When the interface of Si with Ge is measured, the conduction band offset is 0.23 eV (in size, 298 K, n-Ge on p-Si heterojunction, capacitance-voltage) and the valence band offset is 0.4 eV (in size, (111) face, Si deposited on cleaved Ge(111), photoemission). HSE06 + SOC gives the Ge/Si heterojunction, (110) orientation, at the in-plane lattice constant of Si0.5Ge0.5 a conduction band offset of Si with respect to Ge of -0.392 eV, a valence band offset of Ge with respect to Si of 0.819 eV, a calculated bandgap of Ge of 0.548 eV and a calculated bandgap of Si of 0.975 eV.
r2SCAN+rVV10 predicts that P6_222 CrSi2 (10-10) with a F-43m GaN (110) overlayer has a minimum atom–atom distance between film and substrate of 1.81 Å.